Computed values

Formula & Symmetry & Case & Functional & Remark & E_vac − EF [eV] \\
\hline
AlCaZn & Imm2 & (100) surface plane, film thickness 4.5 Å & BLYP & - & 2.27 \\
Al3Rh & P63/mmc & (0001) surface plane, film thickness 3.9 Å & HSE06 & - & 3.13 \\
Co3FeGe & Cmcm & (001) surface plane, film thickness 7.9 Å & HSE06 & doubtful & 4.57 \\
Pd2In & Pnma & (100) surface, 11.3 Å film & r2SCAN & doubtful & 4.31 \\
VW8 & I4/mmm & (100) surface, 14.1 Å film & r2SCAN & - & 4.19 \\
CuHfPdPt & I-4m2 & (100) surface plane, film thickness 4.0 Å & PBEsol & - & 4.57 \\
Cs2PdAuO4 & Amm2 & (010) surface, 13.0 Å film & r2SCAN & - & 3.76 \\
MgPd4Sn2 & R-3m & (0001) surface plane, film thickness 7.2 Å & HISS & doubtful & 4.43 \\
La3N6W2 & I4/mmm & (101) surface plane, film thickness 7.8 Å & HSE06 & doubtful & 2.75 \\
AuCaSr2 & Pnma & (010) surface plane, film thickness 15.5 Å & r²SCAN+SOC & - & 2.53 \\
Au4CaIn2Mg & R-3m & (11-20) surface plane, film thickness 11.9 Å & r2SCAN & - & 4.05 \\
NaCl-type GaTe & - & (001) surface plane, film thickness 8.7 Å & r2SCAN & - & 4.84 \\
PtTa & Cmcm & (110) surface plane, film thickness 10.8 Å & PBEsol & - & 4.28 \\
Ni5GeS2 & I4/mmm & sheet, 2 layers & r2SCAN & - & 5.29 \\
SrAs & P-6m2 & (11-20) surface, 7.2 Å film & r2SCAN & - & 2.77 \\
Zr4MnRh3 & P4/mmm & (110) surface, 9.1 Å film & r²SCAN+rVV10 & - & 4.09 \\